Simulation summary

Q: What does r2SCAN+rVV10 give for the etch step *AsH2 + *AsH → *As + AsH3(g) (AsH3 forming from AsH2 and a neighbouring AsH; once the site has reacted with 3 HCl) on bare (110) surface of In0.5Ga0.5As (1.46 nm² cell) (remark: the alloy is an ordered stand-in; the saddle covers only a later part of the step)?
A: The As-H distance at the transition state (a bond that the reaction forms) is 1.89 Å, the scissile As–H bond length in the transition structure is 1.79 Å, the scissile As–Ga bond length in the transition structure is 2.57 Å, the scissile As–In bond length in the transition structure is 3.50 Å and the lower bound on the imaginary frequency of the transition state is 766 cm-1.